First-principles data

aluminum on the silicon site near the SiO2/silicon(001) interface, 3.6 angstroms inside the silicon from interface 1 by HISS (remark: one site in one model; the same calculation in HSE06 missed its lab check) -> (0/-1) charge transition level above the Si VBM 0.17 eV